crystal	space group	method	result	lab value
α-gallium germanium telluride	-	rev-vdW-DF2	theoretical density 5.28 g cm⁻³; E_compound − E_competing phases 2 meV per atom; electronic density of states at the Fermi level N(E_F) 0.01 per eV per atom	density 5.46 g/cm³ (rhombohedral, calculated from lattice parameters, X-ray)
Hg₂SnF₃	R-3m, rhombohedral	r²SCAN+rVV10	theoretical density 9.13 g cm⁻³; E_compound − E_competing phases 203 meV per atom; cohesive energy 2.83 eV atom⁻¹; electronic density of states at the Fermi level N(E_F) 0.10 per eV per atom	-
Ba2NF	P-3m1	DFT (r2SCAN)	theoretical density 5.74 g cm⁻³; E_compound − E_competing phases -8 meV per atom; cohesive energy 4.39 eV atom⁻¹	-
D019 yttrium trialuminide	-	DFT (r2SCAN)	theoretical density 3.59 g cm⁻³; E_compound − E_competing phases -27 meV per atom; cohesive energy 4.19 eV atom⁻¹; electronic density of states at the Fermi level N(E_F) 0.34 per eV per atom	YAl3 (phase not stated): density 3.613 g/cm³ (X-ray density)
CsMgSb	P-6m2	r²SCAN+rVV10	theoretical density 3.83 g cm⁻³; E_compound − E_competing phases 138 meV per atom; cohesive energy 2.42 eV atom⁻¹	-
Li₃AuN₄	P-3m1, trigonal	DFT (r2SCAN)	theoretical density 5.23 g cm⁻³; E_compound − E_competing phases 31 meV per atom; cohesive energy 3.73 eV atom⁻¹; electronic density of states at the Fermi level N(E_F) 0.24 per eV per atom	-
BaPtP	P6₃/mmc, hexagonal	DFT (r2SCAN)	theoretical density 8.31 g cm⁻³; E_compound − E_competing phases 75 meV per atom; cohesive energy 4.88 eV atom⁻¹; electronic density of states at the Fermi level N(E_F) 0.64 per eV per atom	-
CrB4	Pnnm	DFT (r2SCAN)	theoretical density 4.34 g cm⁻³; E_compound − E_competing phases -61 meV per atom; cohesive energy 5.92 eV atom⁻¹; electronic density of states at the Fermi level N(E_F) 0.07 per eV per atom	density 4.25 g/cm³ (theoretical density)
CaDyAlO₄	I4mm, tetragonal	DFT (r2SCAN)	theoretical density 6.26 g cm⁻³; E_compound − E_competing phases 18 meV per atom	-
MgPtIr₂O₆	Cmmm, orthorhombic	DFT (r2SCAN)	theoretical density 10.34 g cm⁻³; cohesive energy 5.05 eV atom⁻¹; electronic density of states at the Fermi level N(E_F) 0.329 per eV per atom	-
HfTiZnB₂	Amm2, orthorhombic	DFT (r2SCAN)	theoretical density 8.59 g cm⁻³; E_compound − E_competing phases 21 meV per atom; cohesive energy 5.73 eV atom⁻¹; electronic density of states at the Fermi level N(E_F) 0.23 per eV per atom	-
Y₃Tl₄Ge	I4/mcm, tetragonal	DFT (r2SCAN)	theoretical density 9.36 g cm⁻³; E_compound − E_competing phases 50 meV per atom; cohesive energy 3.56 eV atom⁻¹; electronic density of states at the Fermi level N(E_F) 0.37 per eV per atom	-